DFT results

GGA-PBEsol predicts that molybdenum cluster (n = 6) on a bare RuO2(110) substrate (most favorable adsorption geometry found, cluster unreacted with the surface) (remark: the same calculation in r2SCAN+rVV10 missed its lab check; a much lower form may have been missed; a larger cell may hold a lower, longer shape; rests on an intact structure that is metastable against reacting with the surface; the slab's magnetism may be an artefact; the flat form may be barely stable, or a saddle; the flat form isn't level) has an energy to split into adsorbed clusters of 4 and 2 atoms of 1.29 eV.

ωB97M-V/C-PCM//B3LYP-D4 predicts that the reaction of HF2⁻ with the cyclic SiF2O(SiH2O)2 cluster in water (strained SiO2 model, breaking the Si–O bond of SiF2-O) (3 added explicit waters, c(etchant) = 1 mol/L, along the associative path) (remark: this method missed its lab check) has a Gibbs energy of the third intermediate relative to the separated reactants (adduct, 25 °C) of 9.3 kJ/mol, a Gibbs energy of the fourth transition state relative to the separated reactants (Si-O breaks and H transfer, 25 °C) of 11.2 kJ/mol and a Gibbs energy of the product complex relative to the separated reactants (25 °C) of -31.6 kJ/mol.

r2SCAN ΔSCF gives an O atom (neighbours Ga at 1.83 Å (which has 5 O), In at 2.10 Å (5 O), In at 2.16 Å (4 O); 3.34 Å from the defect) at an O vacancy (charge 0; the missing O was bonded to 3 In and 1 Zn; nearest metals In at 1.7 Å, In at 1.8 Å, In at 2.7 Å, Zn at 2.7 Å and In at 3.6 Å) in amorphous In-Ga-Zn-O (In:Ga:Zn = 5:1:3) (remark: not checked against measurements; a learned potential made the glass) a core-level O 1s binding-energy shift (relative to its element's mean in the defect-free film) of -0.28 eV.

ωB97X-D3(BJ) gives gaseous InF(OH)2⁺ (doublet, cation of: fluorodihydroxoindium) a zero-point energy of 0.703 eV, a lowest harmonic wavenumber of 75 cm-1 and a highest harmonic wavenumber of 3831 cm-1.

rev-vdW-DF2 predicts that the saddle point for B migration into the Rh(111) surface (between the most favorable site in the first 2.15 Å below the surface and the most favorable one 2.15–4.3 Å down, 1.8 B atoms/nm²) has a largest displacement of a host atom of 0.30 Å and a strain energy of the host lattice of 1.81 eV.

harmonic transition-state theory on r2SCAN+rVV10//rev-vdW-DF2 predicts that IrF* dissociation to Ir* and F* on Ir(211) at a preadsorbed O coverage of 11.0 nm⁻² (1.09 nm² of surface per periodic cell) (remark: the same calculation in rev-vdW-DF2 missed its lab check on clean surfaces' barriers; the layer rearranges into a higher form than its reference, and a lower one may exist; an adsorbed state may be short-lived; the barrier may be too high, as the path starts above the reactants' lowest state; the search may have missed a lower arrangement of the layer) has a log10 of the backward rate constant in s⁻¹ (300 °C, per site at unit coverages) of 10.1.

ωB97M-V//ωB97X-D3(BJ) gives the gas-phase ion-pair formation e⁻ + GeMeI2 → GeMeI⁺ + I⁻ + e⁻ (remark: not checked against measurements) a thermochemical threshold energy at 0 K of 6.88 eV.

r²SCAN predicts that a near-interface Si dangling-bond defect backed by one Si and two O in SiO2 on Si(001) (model 2) (0.9 Å into the amorphous SiO2 from interface 1, total charge 0, reaction: Si• + H2O → Si-OH + H) (remark: one path at one site in one model; the bonds that change differ from those named; not checked against measurements) has a reverse barrier of 0.53 eV.

HSE06 predicts that interstitial N adjacent to interstitial N in GaN (charge +1, spin 1/2, about C1 symmetry, nucleus: Ga with 4 N at 1.91 to 1.95 Å, 2.73 Å from the atom with the most spin) (remark: the isotropic part lacks core polarization) has a principal ⁶⁹Ga hyperfine value (smallest in size) of 65.8 MHz, a principal ⁶⁹Ga hyperfine value (middle in size) of 66.1 MHz and a principal ⁶⁹Ga hyperfine value (largest in size) of 85.8 MHz.

r2SCAN+rVV10//rev-vdW-DF2 gives W((CH3)3CN)(N(CH3)2) adsorbed on W(110) (remark: the same calculation in rev-vdW-DF2 missed its lab check) a formation energy (against W(s), CH4(g), NH3(g) and H2(g)) of 2.71 eV.

LAK on r2SCAN geometries gives an In atom (neighbours O at 2.09, 2.13, 2.13, 2.14 and 2.18 Å; nearest metal Zn at 3.02 Å; 2.79 Å from the defect) at interstitial H (charge 0; as H on metal; nearest metals Zn at 1.7 Å, In at 2.0 Å, Zn at 2.7 Å, In at 2.8 Å and Zn at 3.2 Å) in amorphous In-Ga-Zn-O (In:Ga:Zn = 1:1:4) (remark: a learned potential made the glass; the structure isn't a minimum in HSE06; the isotropic part lacks core polarization; this form is never the stable one in HSE06) an isotropic ¹¹⁵In hyperfine coupling of -51.6 MHz, a principal ¹¹⁵In hyperfine value (smallest in size) of -50.1 MHz, a principal ¹¹⁵In hyperfine value (middle in size) of -51.9 MHz and a principal ¹¹⁵In hyperfine value (largest in size) of -52.8 MHz.

LAK on r2SCAN geometries predicts that β-phase Ga2O3 (C2/m) at a doping level of 3.2×10²¹ cm⁻³ (Ce substituting for 8.33% of the Ga atoms) (dopants: neutral and periodic, site neighbors: 6 O, lattice: undoped r2SCAN, SOC: off) (remark: not checked against measurements; one dopant per cell can't show mixed charge states; dopant states pin the Fermi level, so the carrier count is an estimate) has a number of free electrons per dopant of 0.08.